First-principles data

KSnO3 in P4mm by SevenNet-l3i5 (machine-learned potential) -> B_0 50 GPa